Sn2GeSi [Pmm2], -0.75% biaxial strain in the (001) plane by HSE06 => E_strain 1.069 meV per atom, mean biaxial stress (tension positive) -0.817 GPa
CsK4CuO2Se [P4/mmm], -1.5% uniaxial strain along [001] by r²SCAN => volume 28.9 Å3/atom
InRbCs2F4 [#10] by HSE06 => theoretical lowest direct band-gap energy E_dir 4.438 eV
AlPt [#221], using the PtCu cell parameters by PET-OMat-S (machine-learned potential) (remark: without LO-TO splitting) => top zone-centre optical mode 259 cm⁻¹